Calculated properties

NaZnSb [P4/nmm], (100) surface, 6.6 Å film by CHGNet 0.3.0 (machine-learned potential) => surface formation energy 0.15 J/m2
Ag1 Br2 Cl3 Li3 Na1 [Imm2] by PBEsol => E_form -1.48 eV atom⁻¹
Al1 Ga1 P1 Sb1 [R3m] by PBEsol => N(E) within ~0.4 eV of EF 0.063 states/eV per atom
zinc telluride, (110) surface, 17.2 Å film by HSE06 => theoretical minimum direct energy gap 2.549 eV [experiment: bulk ZnTe (zinc blende, F-43m): band gap 2.25 eV]